Ca₅LiSnZn₅ in Imm2, No. 44 was studied in MACE-MPA-0 (machine-learned potential), where its energy of formation equals -0.28 eV/atom.
Within r2SCAN, Y4HfAu5 in P4/mmm is found to have an energy of formation of -0.84 eV/atom.
Fe₂Pt₄S₃Se in Cm, No. 8 was studied in PET-OMat-S (machine-learned potential), where its energy of formation equals -0.13 eV/atom.
Within PET-OMat-S (machine-learned potential), Ag₂V in C2/m, No. 12 is found to have an energy of formation of 0.34 eV/atom.
Within rVV10, 1T-CCl₂Lu₂ is found to have an energy of formation of -1.69 eV/atom.
Cu₃KRb₂Sb₂ in R-3m, No. 166 was studied in PBEsol+D3(BJ) (remark: doubtful: it includes the strain energy of another functional's geometry), where its energy of formation equals -0.07 eV/atom.
AgAuGa₂La in P4/nmm, No. 129 was studied in HSE06, where its energy of formation equals -0.56 eV/atom.
CuZr in Pm-3m, No. 221 was studied in PET-MAD-S 1.6 (machine-learned potential), where its energy of formation equals -0.10 eV/atom.
Al₅PSb₄ in I-4, No. 82 was studied in PBEsol, where its energy of formation equals -0.19 eV/atom.
Mn4Pt2Pd2CoNi3 in I4mm was studied in r2SCAN (remark: doubtful: it includes the strain energy of another functional's geometry), where its energy of formation equals -0.23 eV/atom.
Within PBEsol, At₃Bi in R-3, No. 148 (remark: doubtful: it includes the strain energy of another functional's geometry) is found to have an energy of formation of -0.52 eV/atom.
MoReTe₆Ti in P3m1, No. 156 was studied in LAK (remark: doubtful: it includes the strain energy of another functional's geometry), where its energy of formation equals -0.19 eV/atom.
Within r2SCAN, AgPt₇ in R-3m, No. 166 is found to have an energy of formation of 0.00 eV/atom.
NiPdPt₂Zr₄ in P1, No. 1 (P1 site ordering, fraction of unlike pairs = 56%) was studied in PBEsol, where its energy of formation equals -0.83 eV/atom.
FeIr₁₂Mn₃ in Im-3m, No. 229 was studied in MACE-MPA-0 (machine-learned potential), where its energy of formation equals -0.15 eV/atom.
Within PBEsol, HgSSeZn in R3m, No. 160 is found to have an energy of formation of -0.41 eV/atom.
Within PBEsol, Mg₂P₃Sb in Cmc2₁, No. 36 is found to have an energy of formation of -0.19 eV/atom.
PdCo3GeSi3 in R3 was studied in PET-OMat-S (machine-learned potential), where its energy of formation equals -0.41 eV/atom.
MoO₂Si in P3m1, No. 156 was studied in HSE06 (remark: doubtful: it includes the strain energy of another functional's geometry), where its energy of formation equals -1.12 eV/atom.
Within PBEsol, CrGa₆Zn₆ in C2/m, No. 12 (remark: doubtful: it includes the strain energy of another functional's geometry) is found to have an energy of formation of 0.05 eV/atom.
cesium tetrabromomanganate (Cs₂MnBr₄) in I4/mmm, No. 139 was studied in r2SCAN+rVV10 (remark: not the ground state), where its energy of formation equals -1.92 eV/atom.
NaCl-type stannous sulfide was studied in vdW-DF2, where its energy of formation equals -0.59 eV/atom. Measurements on SnS (Pnma) find a formation enthalpy of -100 kJ/mol, or -0.518 eV/atom (298 K).
CN₃Nb₂Zr₂ in Imm2, No. 44 was studied in PBEsol, where its energy of formation equals -1.08 eV/atom.
CsRbNaYCl6 in F-43m was studied in PET-OMAD-S (machine-learned potential), where its energy of formation equals -2.17 eV/atom.